First-principles data

BH3* → BH2* + H* on Mo(321) already carrying 6.3 × 10¹⁴ I adatoms/cm², 1.11 nm² of surface per periodic cell / r²SCAN+rVV10//rev-vdW-DF2 (remark: not checked against measurements) / reaction energy for separately adsorbed reactants and products -0.63 eV
CH3* + SiF2* formation from SiF2CH3* on the (210) plane of HfSi with a terminating Si layer (unit cell edges b < c < a) / rev-vdW-DF2 (remark: not checked against measurements) / reaction energy for separately adsorbed reactants and products 0.74 eV
a-Al2SiO5, reaction Si-O + H2 → Si-H + H-O of one molecule with one Si-O bond, for cleavage of an individual 1.57 Å Si–O bond chosen for a low-lying transition state, target Si bearing 4 O, departing O shared by 1 Si and 1 Al, bridging angle 121° / r²SCAN on r²SCAN+rVV10 geometries (remark: the same calculation in r2SCAN+rVV10 missed its lab check on reaction energies; a learned potential made the glass; the search is unsure in glasses with a metal; the attacked bond doesn't fully break) / energy of the product minus that of the free molecule plus the empty glass 1.06 eV
Cl-terminated Si(111) with one Cl per top-layer Si atom, etch step (*Si)3SiCl + Br2(g) → (*Si)2SiBrCl + *SiBr (Br2 breaking the Si-Si back bond), simulation cell with a 1.15 nm² cross-section parallel to the surface / r²SCAN+rVV10 (remark: not checked against measurements; an adsorbed atom ends beneath the surface) / E_rxn at the lowest-energy site found, separated reactants → product 2.41 eV
the reaction CH3OH* → CH3O* + H* on Ru(0001) precovered with 1.9 (Cp) per nm², 1.59 nm² cell / optB88-vdW//rev-vdW-DF2 (remark: not checked against measurements) / reaction energy for separately adsorbed reactants and products -0.67 eV
HCOOH* → HCO* + OH* on PF3-precovered Ir(111) (2.9 PF3/nm²), 1.03 nm² of surface per periodic cell / optB88-vdW//rev-vdW-DF2 (remark: not checked against measurements) / reaction energy for separately adsorbed reactants and products 0.15 eV
the reaction Hf(CH3O)(MeCp)(CH3)* → Hf(CH3O)(MeCp)* + CH3* on Hf/N-terminated HfN(100) / RPBE//rev-vdW-DF2 (remark: this method puts whole depositions too far uphill) / reaction energy for separately adsorbed reactants and products -0.04 eV
C–H bond cleavage in chemisorbed CH, leaving C and H adatoms on Rh(100) / r²SCAN+rVV10//rev-vdW-DF2 (remark: not checked against measurements) / reaction energy for separately adsorbed reactants and products -0.31 eV